First-principles data

Sc2Mn2CSi2 in C2/m, spins ferromagnetic by DFT-PBEsol → volume 13.6 Å^3/atom
monoclinic Pb2MnWO6 in C2/m, spins up-up-down by BEEF-vdW → calculated band gap 0.36 eV
monoclinic InSe in C2/m, +1% uniaxial strain along [100] by HSE06+D3 → longest Se–neighbour distance in the first coordination sphere 2.676 angstrom, mean strain normal to the load axis -1.021 %
In2Ga2BAs5 in R3m, -4.5% biaxial strain in the (0001) plane, other dimensions held by MACE-MPA-0 (machine-learned potential) → ΔE vs. the undeformed cell 49.16 meV atom⁻¹, direction-averaged in-plane stress σ_ip (positive for tension) -7.901 GPa
GaBN2 in P-6m2, at 3 GPa by HSE06+D3 → calculated band gap 2.32 eV
hexagonal Ho3MnCrSe7 in P6_3 by DFT-PBE → cell length a 9.938 angstrom, unit-cell edge length c 6.655 angstrom
rhombohedral B5PAs3Sb in R3m, +3% biaxial strain in the (10-10) plane by hybrid DFT (HSE06) → volume 14.7 Å^3/atom
C4H12F4O2Se2Pb2 in P-1, at 4.5 GPa by mBEEF → calculated minimum vertical band gap 4.390 eV